At the DFT (r2SCAN) level, an O vacancy with 2 of its neighboring O swapped for 2 N, near the a-HfO2/a-SiO2 interface (1.2 Å into the amorphous HfO2 from interface 1) (remark: one site in one model; shallow levels aren't counted; involves a charge at which two N have bonded as N2 or its anion; the defect moves or rebonds away from this site; a nearby site is lower; a lower state of another sort isn't counted) shows an energetically favored charge state with the Fermi level at the top of the valence band of amorphous HfO2 of 6 e and a stable defect charge for the Fermi level at the bottom of the conduction band of amorphous HfO2 of -2 e.